Calculated properties

We ran r2SCAN on an O atom (bonded to 1 In and 2 Ga; 3.78 Å from the defect) at interstitial H (charge -1; as H on metal; nearest metals Zn at 1.7 Å, In at 1.8 Å, Zn at 2.8 Å, In at 2.8 Å and Ga at 2.9 Å) in non-crystalline InGaZnO4 (remark: such values missed their lab check; a learned potential made the glass; usually not the lowest form at this charge) and found that its oxygen-17 quadrupolar coupling C_Q is 4.55 MHz and its EFG tensor asymmetry is 0.27.